Simulation summary

Compound & Case & Theory & Remark & Result \\
\hline
a-Zn-Al-In-Si-O (cation ratio Zn:Al:In:Si = 55:26:13:6) & - & r²SCAN & a learned potential made the glass & ε_s 11.672 \\
a-Zr31.7Ba5.6O50.2N12.5 & - & r2SCAN+rVV10 & a learned potential made the glass; this method failed its lab check; its conductivities tend to be low & AF thermal conductivity at 100 K 0.427 W/m·K; AF thermal conductivity at 150 K 0.597 W/m·K; AF thermal conductivity at 200 K 0.716 W/m·K; AF thermal conductivity at 250 K 0.799 W/m·K; AF thermal conductivity at 400 K 0.924 W/m·K; AF thermal conductivity at 500 K 0.962 W/m·K \\
amorphous Si90Sr10 oxide & - & r2SCAN+rVV10 & a learned potential made the glass; this method failed its lab check; its conductivities tend to be low & κ_AF(300 K) 0.822 W/m·K; α(300 K) 0.493 mm²/s \\
a-La2Si2O7 & point defect Li_i, mean over sites & r²SCAN & the same calculation in HSE06 failed its lab check; a learned potential made the glass & donor level (0/+) above E_v 4.12 eV \\